First-principles data

An ordered monolayer of the phosphonic acid C10H6F17O3P (R-PO(OH)2 → RPO3H* + ½ H2, R = 1H,1H,2H,2H-perfluorodecyl) on bare Ir(111) surface was studied in BEEF-vdW on rev-vdW-DF2 geometries (remark: this kind of calculation missed its lab check), where its coverage Γ of lowest E per molecule (tested at 2.24, 2.62 and 3.14) equals 3.14 molecules/nm².

Within harmonic transition-state theory on optB88-vdW//rev-vdW-DF2, Mo(C6H6)2* → Mo(C6H6)* + C6H6* on silicon-terminated tetragonal MoSi2(112) with 6.1 preadsorbed Cl/nm² (slab cell with a surface area of 1.65 nm²) (remark: the same calculation in rev-vdW-DF2 missed its lab check on clean surfaces' barriers; the barrier may be too high, as the path starts above the reactants' lowest state; the surface itself rearranges; the layer rearranges into a higher form than its reference, and a lower one may exist; the search may have missed a lower arrangement of the layer; may include a further rebuilding of the surface; only an estimate, as no saddle converged; may be too fast, as any rise to the separated fragments isn't counted) is found to have a log10 of the reactive sticking probability at 300 °C, assuming no blocking by the layer of -13.5.

An O atom (bonded to 3 In and 1 Ga; 3.91 Å from the defect) at interstitial H (charge -1; as H on metal; nearest metals In at 1.9 Å, In at 1.9 Å, In at 2.4 Å, In at 3.1 Å and In at 3.2 Å) in amorphous In-Ga-O with In:Ga = 3:1 was studied in r2SCAN (remark: such values missed their lab check; a learned potential made the glass; usually not the lowest form at this charge), where its C_Q(¹⁷O) equals 2.00 MHz and its η (EFG) equals 0.47.

Within r²SCAN+rVV10, the band of the O-H stretch of hydrogen-bonded OH bonded to two Al (one mode per cell) at the reacting site after the step Ru(dmbd)(CO)3 → Ru(dmbd)(CO)2* + CO (dmbd = 2,3-dimethylbutadiene) on OH-terminated α-Al2O3(0001) with 15.3 bridging OH nm⁻² (1.4 nm² per periodic cell) (remark: not checked against measurements; the product may have lower forms) is found to have an IR intensity per cell with the field normal to the surface of 88 km/mol.

An ordered monolayer of the alcohol C4H10O (R-OH → RO* + ½ H2, R = butyl) on bare Ni(111) surface (5.5 × 10¹⁴ molecules/cm², 2 per cell) was studied in rev-vdW-DF2 (remark: not checked against measurements; uncertain by about 0.2 μB), where its Δμ_spin of the ferromagnetic slab (coated − uncoated) equals 0.1 μB per molecule.

gaseous GeO2 (name: germanium dioxide) was studied in binary-encounter-Bethe (BEB) theory on G0W0 levels//ωB97X-D3(BJ) (remark: not checked against measurements), where its electron kinetic energy at the ionisation cross-section peak (E_peak) equals 84 eV.

Within rev-vdW-DF2 on r²SCAN+rVV10 geometries, one O atom on free-standing graphene with a six-atom hole (one ring) (where it lands) is found to have a largest antiparallel atomic moment, magnitude in the PAW sphere of 0.51 μB and a maximum local moment magnitude, PAW-sphere integrated of 0.51 μB.

Within harmonic transition-state theory on r²SCAN+rVV10//rev-vdW-DF2, the reaction Ru(acac)* → Ru(CH3C(O)CHC(CH2)O)* + H* on Al/Ru-terminated RuAl(110) (acac: acetylacetonate) (remark: the same calculation in rev-vdW-DF2 missed its lab check on barriers; the slab's lower magnetic state isn't used) is found to have a base-10 logarithm of the forward reaction rate constant in s⁻¹ at 200 °C of 12.1, a base-10 logarithm of the forward reaction rate constant in s⁻¹ at 300 °C of 12.1, a base-10 logarithm of the forward reaction rate constant in s⁻¹ at 400 °C of 12.2 and a 300 °C reverse rate constant per site at unit coverages, log10(k/s⁻¹) of 5.8.

Within r²SCAN on r²SCAN+rVV10 geometries, an O atom (in C4H10O2Sb; bonded to C and Sb; accepting an H bond from O) of the adsorbed product of the step O-H* + Sb(OEt)3 → O-Sb(OEt)2* + EtOH on α-cristobalite SiO2(101) with 4.9 single silanols per nm² (coverage 0.61 per nm²) (remark: the product may have lower forms; less sure, as electrons probably drifted into a level that the hole pulls down) is found to have an atoms-in-molecules (AIM) charge on O with the core vacancy present and its charge counted of -0.71 e and a gain in QTAIM electron population of the adsorbate due to the core hole (exaggerates the charge transfer) of 0.14.

Within r²SCAN+rVV10, a Se atom (bonded to 4 W of the surface) of reacted H2Se (split into Se (on W) and 2 × H (on W)) on clean W(110) surface (adsorption density 0.88 nm⁻²) (remark: other products may be lower) is found to have a smallest r(Se–W) to a substrate atom of 2.53 Å, a longest Se–W(surf) bond length of 2.91 Å and a height h above the top non-H atom of the adsorbate-free slab of 1.9 Å.

Within r²SCAN ΔSCF on r²SCAN+rVV10 geometries, a C atom (in C2H5Ga; bonded to 3 H and C) of the adsorbed product of the step O-H* + O-GaEt2* → (O)2GaEt* + C2H6 (earlier: GaEt3 binds at O-H and loses Et as C2H6) on hydroxylated rutile SnO2(110), 4.7 OH_t and 4.7 OH_b per nm² (adsorption density 0.78 nm⁻²) (remark: not checked against measurements; the product may have lower forms) is found to have a C 1s core-level shift (CLS) referenced to the C atom with 3 H and one C as neighbors in an isolated GaEt3 molecule of -0.74 eV, an initial-state part of the C 1s shift (relative to C bonded to 3 H and C in gaseous GaEt3) of 0.22 eV and a ΔBE_fs of C 1s referenced to C bonded to 3 H and C in gaseous GaEt3 of -0.96 eV.

A C atom (bonded to H, 2 C and Ru; one of 10 alike) of intact adsorbed RuCp2 on clean (10-10) surface of β-Si3N4 (adsorption density 0.76 nm⁻²) was studied in r²SCAN ΔSCF on r²SCAN+rVV10 geometries (remark: its lab check passed, but had no case like this), where its C 1s BE (vs. E_vac of the adsorbate-free surface, one-point calibration to experiment) equals 291.54 eV.